DFT results

At the PBEsol level, Ag1 Br6 Cs2 Pb1 (I4/m) shows a density of states within about 0.4 eV of the Fermi level of 0.176 states/eV per atom, a shear modulus (Hill average) of 10.50 GPa, a Young's modulus (Hill average) of 27.92 GPa, a Poisson's ratio (Hill average) of 0.330, a longitudinal speed of sound in a polycrystal of 2.842 km/s and a transverse speed of sound in a polycrystal of 1.432 km/s.

At the WC level, cubic Laves phase LaIr2 shows a density of states within about 0.4 eV of the Fermi level of 0.738 states/eV per atom.

At the PBEsol level, Ge1 Mn4 S8 (R-3m) shows a density of states within about 0.4 eV of the Fermi level of 0.488 states/eV per atom, a spin polarisation near the Fermi level of -46.51 % and a largest spin moment on one atom of 3.084 μB.

At the LDA level, a neutral La vacancy in La3ZrSb5 (P63/mcm) (36-atom cell) shows a density of states within about 0.4 eV of the Fermi level of 0.456 states/eV per atom.

At the PBEsol level, Ba2 Ca7 (P-31m) shows a density of states within about 0.4 eV of the Fermi level of 1.341 states/eV per atom.

At the r2SCAN+rVV10 level, Fe_Mg in Ba2 Mg1 O6 Ru1 (Fm-3m) (substitution level 1/4) (remark: not the ground state) shows a density of states within about 0.4 eV of the Fermi level of 0.315 states/eV per atom, a spin polarisation near the Fermi level of 93.82 %, a net spin moment of the cell of 14 μB and a largest spin moment on one atom of 3.985 μB.

At the r²SCAN level, neutral Cu_i in Mo1 Te8 Ti1 W2 (Pmm2) (24-atom supercell) shows a density of states within about 0.4 eV of the Fermi level of 0.285 states/eV per atom.

According to r2SCAN+SOC, Zn substituting for Mo in A15 Mo3Pt (Pm-3n) (1 in 24) has a density of states within about 0.4 eV of the Fermi level of 0.916 states/eV per atom.

According to PBEsol, In3 Ir1 (P4_2/mnm) has a density of states within about 0.4 eV of the Fermi level of 0.311 states/eV per atom.

At the r2SCAN+SOC level, D019 Ti3Sn (P6_3/mmc) shows a density of states within about 0.4 eV of the Fermi level of 1.103 states/eV per atom.

At the HISS level, Ni8CuSn2Sb (Cm) shows a density of states within about 0.4 eV of the Fermi level of 0.372 states/eV per atom.

At the LDA level, Ag1 Au1 Cu1 Ga2 (Fmm2) shows a density of states within about 0.4 eV of the Fermi level of 0.292 states/eV per atom.

According to BLYP, CrRu2Pt3 (Amm2) has a density of states within about 0.4 eV of the Fermi level of 1.108 states/eV per atom.

According to HISS, neutral Vac_Nb in Ir2 Nb3 Ti3 (R32) (32-atom supercell) has a density of states within about 0.4 eV of the Fermi level of 0.605 states/eV per atom.

At the HSE06 level, Au substituting for Rh in IrRhNi2 (I-4m2) (1 in 9) shows a density of states within about 0.4 eV of the Fermi level of 0.798 states/eV per atom.

At the r²SCAN level, Ca1 In4 Na1 Ni4 (P-1) shows a density of states within about 0.4 eV of the Fermi level of 0.592 states/eV per atom, a shear modulus (Hill average) of 25.45 GPa, a Young's modulus (Hill average) of 67.63 GPa, an energy of mixing from NaNi2In2 and CaNi2In2 in the C2/m structure of -1.478 meV/atom, a Poisson's ratio (Hill average) of 0.329 and a longitudinal speed of sound in a polycrystal of 3.972 km/s.

According to HSE06, neutral Si_Fe (14-fold site) in B1 Fe6 Si2 (P31m) (27-atom supercell) has a density of states within about 0.4 eV of the Fermi level of 0.250 states/eV per atom, a spin polarisation near the Fermi level of -24.03 %, a net spin moment of the cell of 37.78 μB and a largest spin moment on one atom of 2.807 μB.

At the optB88-vdW level, Lu_Sc in C2 Sc3 (R-3c) (substitution level 1/18) (remark: doubtful: the cells may differ in a second way, such as a distortion that only some of them made, so their differences needn't come from the stated change) shows a density of states within about 0.4 eV of the Fermi level of 0.637 states/eV per atom.

At the HSE06 level, Ce5 Si3 (I4/mcm) shows a density of states within about 0.4 eV of the Fermi level of 0.826 states/eV per atom, a spin polarisation near the Fermi level of 33.59 % and a largest spin moment on one atom of 0.989 μB.

According to r²SCAN, neutral Ti_Ni in Ni1 Si4 Ti1 (C2/m) (36-atom supercell) has a density of states within about 0.4 eV of the Fermi level of 0.329 states/eV per atom.

According to r2SCAN-L, Hf1 In3 Sc2 (P4/mmm) has a density of states within about 0.4 eV of the Fermi level of 0.809 states/eV per atom.

At the SCAN level, Pt substituting for Ir in IrAl6Si2 (P31m) (1 in 6) (remark: doubtful) shows a density of states within about 0.4 eV of the Fermi level of 0.255 states/eV per atom.

At the r2SCAN+rVV10 level, neutral O_i in Ba1 Ga2 Si2 (Cmcm) (30-atom supercell) shows a density of states within about 0.4 eV of the Fermi level of 0.141 states/eV per atom.

At the PBEsol level, Si_Sn in Cu1 Pd1 Sc1 Sn1 (F-43m) (substitution level 1/8) shows a density of states within about 0.4 eV of the Fermi level of 0.358 states/eV per atom.